{"compound": "Bi1 Cu1 Sb1 Sr1", "space_group": "P4/nmm, tetragonal", "method": "r2SCAN+rVV10", "number of electrons in occupied 5s states per Sb atom": 1.7, "occupied Sb 5s band centre relative to EF [eV]": -9.45, "number of electrons in occupied 5p states per Sb atom": 4.3, "occupied Sb 5p band centre relative to EF [eV]": -2.63}
{"compound": "Cl8 Ga2 K1 Tl1", "space_group": "R-3, rhombohedral", "method": "r2SCAN+rVV10", "electron effective mass in the ab plane [m0]": 0.81, "c-axis electron effective mass [m0]": 2.2}